Computed values

crystal  case  functional  remark  segregation energy relative to the film midplane, with E_seg < 0 meaning segregation is favourable [eV per Sm]
a free-standing (100) film of 6 cation layers cut from polar orthorhombic (Pca21) ZrO2  polar axis c, 1×2 cell, bare, doped with 2 Sm for Zr and 1 O vacancy per 51 Å² cell, dopants in the second cation layer  LDA on r2SCAN+rVV10 geometries  the same calculation in r2SCAN+rVV10 missed its lab check; the doped film is only metastable with the dopants in the middle; includes a rearrangement of a face with the dopants in the middle  -0.205